Simulation summary

When monoclinic GeSi2O6 (C2, monoclinic) (+1.5% strain along the [010] axis, no transverse cell relaxation) is calculated with DFT-PBE, the mean distance to the nearest neighbour is 1.645 Å, the shortest distance from O to its first shell of neighbours is 1.628 Å and the longest distance from O to its first shell of neighbours is 1.754 Å.
When tetragonal ordered In0.75Ga0.25Se (I-42m, tetragonal) (at the lattice parameters of In3GaTe4) is calculated with DFT (LDA), the mean distance to the nearest neighbour is 2.712 Å and the mean distance from the Se site to its 2 nearest neighbours is 2.539 Å.
We ran DFT (r2SCAN) on trigonal LaScO3 (P3m1, trigonal) (at the lattice parameters of LaLuO3) and found that its mean distance to the nearest neighbour is 2.207 Å and its mean distance from the Sc site to its 4 nearest neighbours is 2.131 Å.
When orthorhombic InAlAsSb (Pmm2, orthorhombic) ((001) biaxial strain, ε∥ = +2.4%, ε⊥ = 0) is calculated with DFT-PBE, the mean distance to the nearest neighbour is 2.657 Å, the shortest distance from As to its first shell of neighbours is 2.592 Å and the longest distance from As to its first shell of neighbours is 2.730 Å.
We ran DFT-PBE on monoclinic RuCo5 (P2/m, monoclinic) (+1% strain along the [010] axis, no transverse cell relaxation) and found that its mean distance to the nearest neighbour is 2.493 Å, its shortest distance from Co to its first shell of neighbours is 2.466 Å and its longest distance from Co to its first shell of neighbours is 2.580 Å.
When rhombohedral As2Te2Se (R3m, rhombohedral) (at the lattice parameters of As2Te2S) is calculated with PBE+D3(BJ), the mean distance to the nearest neighbour is 2.757 Å and the mean distance from the Se site to its 3 nearest neighbours is 2.676 Å.
When alpha-Si3N4 ((0001) biaxial strain, ε∥ = +3%, ε⊥ = 0) is calculated with DFT-PBE, the mean distance to the nearest neighbour is 1.769 Å, the shortest distance from N to its first shell of neighbours is 1.761 Å and the longest distance from N to its first shell of neighbours is 1.794 Å.
When monoclinic Mo3Ti4N7 (C2/m, monoclinic) (at the lattice parameters of Zr3Ti4N7) is calculated with DFT-PBEsol, the mean distance to the nearest neighbour is 2.121 Å and the mean distance from the Mo site to its 6 nearest neighbours is 2.229 Å.
When Al4PAs2Sb (Pm) (+2.4% uniaxial strain along [001], other dimensions held) is calculated with DFT-PBEsol, the mean distance to the nearest neighbour is 2.469 Å, the shortest distance from As to its first shell of neighbours is 2.470 Å and the longest distance from As to its first shell of neighbours is 2.525 Å.
We ran PBE+D3(BJ) on hexagonal ordered W0.5Mo0.5S2 (P-6m2, hexagonal) (+2% strain along the [11-20] axis, no transverse cell relaxation) and found that its mean distance to the nearest neighbour is 2.401 Å, its shortest distance from W to its first shell of neighbours is 2.405 Å and its longest distance from W to its first shell of neighbours is 2.418 Å.
We ran DFT-PBE on tetragonal TiMn4Al8 (I4/mmm, tetragonal) (+4.5% shear deformation between [110] and [001]) and found that its mean distance to the nearest neighbour is 2.516 Å, its shortest distance from Mn to its first shell of neighbours is 2.439 Å and its longest distance from Mn to its first shell of neighbours is 2.618 Å.
We ran DFT (r2SCAN) on rhombohedral Si5CGe4 (R3m, rhombohedral) (+2% strain along the [0001] axis, no transverse cell relaxation) and found that its mean distance to the nearest neighbour is 2.257 Å, its shortest distance from C to its first shell of neighbours is 1.917 Å and its longest distance from C to its first shell of neighbours is 1.917 Å.
We ran DFT-PBE on trigonal RhCo (P-3m1, trigonal) (+1% strain along the [11-20] axis, no transverse cell relaxation) and found that its mean distance to the nearest neighbour is 2.527 Å, its shortest distance from Rh to its first shell of neighbours is 2.590 Å and its longest distance from Rh to its first shell of neighbours is 2.767 Å.
When a two-dimensional crystal of MgSnS2 (uniaxial Δa/a0 = +1%, with a the shortest lattice vector) is calculated with DFT (r2SCAN), the mean distance to the nearest neighbour is 2.478 Å, the height between the outermost atoms is 4.704 Å, the shortest distance from Mg to its first shell of neighbours is 2.316 Å, the longest distance from Mg to its first shell of neighbours is 2.318 Å and the transverse strain in the plane is -0.655 %.
When trigonal Ge2V2Te5 (P-3m1, trigonal) (+1.5% shear deformation between [1-100] and [11-20]) is calculated with rVV10, the mean distance to the nearest neighbour is 2.860 Å, the shortest distance from V to its first shell of neighbours is 2.740 Å and the longest distance from V to its first shell of neighbours is 2.951 Å.
When hexagonal GeO2 (P6_422, hexagonal) (at the lattice parameters of TiO2) is calculated with DFT-PBEsol, the mean distance to the nearest neighbour is 1.804 Å and the mean distance from the Ge site to its 4 nearest neighbours is 1.804 Å.
When orthorhombic TiGeO4 (Cmmm, orthorhombic) (at the lattice parameters of SnGeO4) is calculated with DFT-PBEsol, the mean distance to the nearest neighbour is 1.969 Å and the mean distance from the Ti site to its 6 nearest neighbours is 2.002 Å.
When monoclinic CoSb2 (P2_1/c, monoclinic) (+2.4% strain along the [100] axis, no transverse cell relaxation) is calculated with DFT-PBEsol, the mean distance to the nearest neighbour is 2.515 Å, the shortest distance from Co to its first shell of neighbours is 2.490 Å and the longest distance from Co to its first shell of neighbours is 2.597 Å.
When orthorhombic W2MoO9 (Cmmm, orthorhombic) (-2.25% strain along the [010] axis, no transverse cell relaxation) is calculated with DFT-PBEsol, the mean distance to the nearest neighbour is 1.888 Å, the shortest distance from W to its first shell of neighbours is 1.882 Å and the longest distance from W to its first shell of neighbours is 1.908 Å.
When rhombohedral BiFeO3 (+1% strain along the [11-20] axis, no transverse cell relaxation) is calculated with DFT-PBE (remark: not the ground state), the mean distance to the nearest neighbour is 2.061 Å, the shortest distance from Bi to its first shell of neighbours is 2.350 Å and the longest distance from Bi to its first shell of neighbours is 2.496 Å.
When monoclinic Ga3AlAs2Bi2 (Pm, monoclinic) ((001) biaxial strain, ε∥ = +2%, ε⊥ = 0) is calculated with DFT-PBE, the mean distance to the nearest neighbour is 2.602 Å, the shortest distance from Al to its first shell of neighbours is 2.615 Å and the longest distance from Al to its first shell of neighbours is 2.809 Å.
When tetragonal Co3Pt2Pd2 (I4/mmm, tetragonal) (at the lattice parameters of Co3Pt2Ni2) is calculated with DFT-PBE, the mean distance to the nearest neighbour is 2.508 Å and the mean distance from the Pd site to its 12 nearest neighbours is 2.700 Å.
When monoclinic HfNbO4 (P2_1, monoclinic) (at the lattice parameters of HfTiO4) is calculated with DFT-PBEsol, the mean distance to the nearest neighbour is 2.021 Å and the mean distance from the Nb site to its 7 nearest neighbours is 2.066 Å.
We ran DFT-PBEsol on trigonal CuGaS2 (P3m1, trigonal) (biaxial ε∥ = -3%, (0001) plane) (remark: doubtful) and found that its mean distance to the nearest neighbour is 2.206 Å, its shortest distance from S to its first shell of neighbours is 2.189 Å, its longest distance from S to its first shell of neighbours is 2.350 Å and its strain normal to the (0001) plane is 1.904 %.
When orthorhombic InVO2S2 (Cmmm, orthorhombic) (at the lattice parameters of InTaO2S2) is calculated with DFT-PBE, the mean distance to the nearest neighbour is 2.130 Å and the mean distance from the V site to its 2 nearest neighbours is 1.919 Å.
We ran PBE+D3(BJ) on t-Se ((11-20) biaxial strain, ε∥ = +2%, ε⊥ = 0) and found that its mean distance to the nearest neighbour is 2.445 Å, its shortest distance from Se to its first shell of neighbours is 2.444 Å and its longest distance from Se to its first shell of neighbours is 2.449 Å.
We ran DFT-PBEsol on rhombohedral ordered PbS0.5Se0.5 (R-3m, rhombohedral) ((0001) biaxial strain, ε∥ = +1.5%, ε⊥ = 0) and found that its mean distance to the nearest neighbour is 3.012 Å, its shortest distance from S to its first shell of neighbours is 2.992 Å and its longest distance from S to its first shell of neighbours is 2.992 Å.
We ran DFT-PBE on monoclinic Sn4Ge3 (C2/m, monoclinic) ((010) biaxial strain, ε∥ = +2.4%, ε⊥ = 0) and found that its mean distance to the nearest neighbour is 2.938 Å, its shortest distance from Sn to its first shell of neighbours is 2.968 Å and its longest distance from Sn to its first shell of neighbours is 3.950 Å.
When monoclinic Ag4PdAuSn2 (Pm, monoclinic) (at the lattice parameters of Ag4PdNiSn2) is calculated with DFT-PBEsol, the mean distance to the nearest neighbour is 2.799 Å and the mean distance from the Au site to its 12 nearest neighbours is 2.877 Å.
When orthorhombic GeS2 (Ibam, orthorhombic) (at the lattice parameters of SiS2) is calculated with r²SCAN+D3(BJ), the mean distance to the nearest neighbour is 2.208 Å and the mean distance from the Ge site to its 4 nearest neighbours is 2.208 Å.
We ran DFT-PBE on TaN (P63/mmc) (on the lattice of MoN) and found that its mean distance to the nearest neighbour is 2.173 Å and its mean distance from the Ta site to its 6 nearest neighbours is 2.182 Å.
We ran DFT-PBEsol on a two-dimensional crystal of In4AlGaTe6 and found that its mean distance to the nearest neighbour is 2.695 Å, its height between the outermost atoms is 5.595 Å, its lattice constant a is 4.198 Å, its lattice constant b is 21.84 Å and its mean distance from the Te site to its 3 nearest neighbours is 2.783 Å.